Simulation summary

r2SCAN+rVV10 predicts that an antiparallel-stacked ZrSe2 bilayer (interlayer sliding, AbC AcB → AbC BaC) (biaxial strain of -4%, stacking sequence read from the bottom up, capital letters denote anions) (remark: not checked against measurements) has a lattice constant (fixed at the monolayer value under this strain) of 3.640 Å, a Δ(V_vac,top − V_vac,bottom) of -179.8 mV, a switchable vertical polarization in 2D (half the absolute difference in areal dipole density between the two states) of 0.796 pC/m, a layer-layer binding energy of 18.42 meV/Å², a sliding energy barrier of 12.15 meV per unit cell and an areal sliding energy barrier of 1.059 meV/Å².
optB86b-vdW gives a 5-layer stack of WS2 in AbA BcB CbC BaB AcA stacking (sites lettered from the bottom, anions in capitals) (remark: not checked against measurements) a unit-cell parameter frozen at the single-layer value of 3.168 Å, an interlayer binding energy per van der Waals gap of 25.18 meV/Å², an electrostatic potential difference (vacuum above minus vacuum below) of -172.8 mV and an out-of-plane dipole moment per unit area P_2D (positive upward) of -1.530 pC/m.
LDA predicts that a 4-layer stack of H-MoTe2 in AbA BcB CbC AcA stacking (bottom-up stacking notation, uppercase anions) (remark: not checked against measurements) has a unit-cell parameter frozen at the single-layer value of 3.465 Å, an electrostatic potential difference (vacuum above minus vacuum below) of 0.0 mV and an out-of-plane dipole moment per unit area P_2D (positive upward) of 0.000 pC/m.
LDA predicts that trilayer MoSe2–WSe2–WSe2 stacked AbA–BaB–AcA from the bottom up (site letters run upward, cations lowercase and anions uppercase, layers constrained to equal in-plane lattice constants) (remark: not checked against measurements) has a lattice const. of 3.250 Å, an electrostatic potential difference (vacuum above minus vacuum below) of -20.2 mV and an out-of-plane dipole moment per unit area P_2D (positive upward) of -0.179 pC/m.